Simulation summary

Within TASK, a substitutional Sb at a Si dangling-bond site with two C and one N back bonds near the nitrided SiO<sub>2</sub>/4H-SiC(11-20) interface (0.7 Å on the 4H-SiC side of interface 1) (remark: one site in one model; one charge is only metastable; its depth differs with its charge; the same calculation in HSE06 missed its lab check) is found to have a Fermi level above the 4H-SiC VBM at which charge states -1 and -2 have equal formation energy of 3.70 eV.